DFT results

Crystal & Space group & System & Theory & Result \\
\hline
monoclinic MnTe$_2$S$_6$ & C2/m & nanosheet, 2L & DFT (r2SCAN) & E$_{vac}$ − E$_{VBM}$ 5.70 eV \\
tetragonal Zr$_2$HfCo$_6$Si$_6$ & I4/mmm & Bi$_\text{Si}$ (site 1 of 3), 4.17% Bi substitution & DFT (r2SCAN) & cell length a 3.732 angstrom; unit-cell parameter c 28.99 angstrom; ⟨d⟩ from the doped site to its 5 NNs 2.466 angstrom; lattice volume change on a per-atom basis 1.870 % \\